Compound	Symmetry	System	Functional	Remark	Result
Rb2SiS3	C2/m	K substituting for Rb (5-fold site), 1 in 12	r2SCAN+rVV10	-	substitution energy 0.09 eV
KCO2H	Cmcm, #63	(100) surface plane, slab thickness = 11.7 Å	SCAN	-	electron affinity χ 2.44 eV
Li3LaAs2	P-3m1, #164	(10-10) surface plane, slab thickness = 7.5 Å	DFT-HSE06	-	surface energy per unit area 1.12 J/m^2
SrCa3Zr4O12	P-42m, #111	-	TPSS	doubtful: it includes the strain energy of another functional's geometry	E_form -3.32 eV/atom
CaLa2Zn	P4mm, #99	(110) surface plane, slab thickness = 7.7 Å	DFT-PBEsol	-	work function 2.94 eV
Ti4Mn4Co4Sn3Ge	P-43m, #215	-	MACE-MPA-0 (machine-learned potential)	-	volume 13.9 Å³ per atom
Cu2InGaS4	I-42m, #121	Pb dopant on a Cu site (Pb(Cu)), 1-in-8 replacement	PET-MAD-S 1.6 (machine-learned potential)	-	substitution energy 1.77 eV
Ir2RhAl3	P4/mmm, #123	neutral Rh vacancy (V(Rh)), periodic cell with 24 atoms	rev-vdW-DF2	-	near-Fermi-level density of states (DOS, window half-width ≈ 0.4 eV) 0.251 states/eV per atom